the gas-phase reaction Hf(N(CH3)2)3Cp + SiH3NHSiH3 → Hf(N(SiH3)2)(N(CH3)2)2Cp + HN(CH3)2 (second reactant: a molecular model of an imide bridge; surface modeled: silicon nitride) was studied in transition-state theory with Eckart tunneling on PW6B95-D3(BJ)//ωB97X-D3(BJ) (remark: not checked against measurements), where its log10 of the high-pressure-limit rate constant (cm³ molecule⁻¹ s⁻¹) at 100 °C equals -19.4, its log10 of the high-pressure-limit rate constant (cm³ molecule⁻¹ s⁻¹) at 200 °C equals -19.0, its log10 of the high-pressure-limit rate constant (cm³ molecule⁻¹ s⁻¹) at 300 °C equals -18.7 and its log10 of the high-pressure-limit rate constant (cm³ molecule⁻¹ s⁻¹) at 400 °C equals -18.4.
the formation of SiF$_3$ and SiH$_3$F from SiF$_4$ and SiH$_3$ via gas-phase abstraction was studied in transition-state theory with Eckart tunneling on PBE0-D3(BJ)//ωB97X-D3(BJ), where its log10 of the high-pressure-limit rate constant (cm³ molecule⁻¹ s⁻¹) at 100 °C equals -27.8, its log10 of the high-pressure-limit rate constant (cm³ molecule⁻¹ s⁻¹) at 200 °C equals -24.5, its log10 of the high-pressure-limit rate constant (cm³ molecule⁻¹ s⁻¹) at 300 °C equals -22.4 and its log10 of the high-pressure-limit rate constant (cm³ molecule⁻¹ s⁻¹) at 400 °C equals -20.8.
Within transition-state theory with Eckart tunneling on r2SCAN-D4//ωB97X-D3(BJ), the gas-phase abstraction VCl4 + H → VCl3 + HCl (remark: not checked against measurements) is found to have a log10 of the high-pressure-limit rate constant (cm³ molecule⁻¹ s⁻¹) at 100 °C of -9.1, a log10 of the high-pressure-limit rate constant (cm³ molecule⁻¹ s⁻¹) at 200 °C of -9.3, a log10 of the high-pressure-limit rate constant (cm³ molecule⁻¹ s⁻¹) at 300 °C of -9.3 and a log10 of the high-pressure-limit rate constant (cm³ molecule⁻¹ s⁻¹) at 400 °C of -9.4.
the formation of TiF$_3$ and SiCl$_3$F from TiF$_4$ and SiCl$_3$ via gas-phase abstraction was studied in transition-state theory with Eckart tunneling on PW6B95-D3(BJ)//ωB97X-D3(BJ) (remark: not checked against measurements), where its log10 of the high-pressure-limit rate constant (cm³ molecule⁻¹ s⁻¹) at 100 °C equals -18.5, its log10 of the high-pressure-limit rate constant (cm³ molecule⁻¹ s⁻¹) at 200 °C equals -17.6, its log10 of the high-pressure-limit rate constant (cm³ molecule⁻¹ s⁻¹) at 300 °C equals -17.0 and its log10 of the high-pressure-limit rate constant (cm³ molecule⁻¹ s⁻¹) at 400 °C equals -16.5.